formula	space group	method	shear modulus [GPa]	Young's modulus [GPa]	observed
Ce2Nd2O7	Fd-3m	r2SCAN+rVV10	68	177	Ce2Nd2O7 (C-type rare earth structure, Ia-3): Young's modulus = 126 GPa (ceramic, 94.6% dense pellet, likely corrected to full density, sound velocity)
ordered Hf2.5Zr0.5N2	No. 12	r2SCAN+rVV10	112	286	-
Sc4P3Te	No. 166	r2SCAN+rVV10	66	160	-
NbNi47Ge16	No. 139	r2SCAN	92	242	-
Mg2MnGa3	No. 63	r2SCAN	41	102	-
MgHf2N3	Pnma	r2SCAN+rVV10	187	448	-
Li3Ta12O31	Pm	r2SCAN	81	207	-
ZrNbTe4	No. 12	r2SCAN+D4	20	48	-
GdThSb2	No. 166	r2SCAN+rVV10	40	101	-
TiV2O4	Fd-3m	r2SCAN+rVV10	62	168	-
GdAuTe2	No. 113	r2SCAN+rVV10	24	61	-
MgZr16As15	No. 229	r2SCAN	61	156	-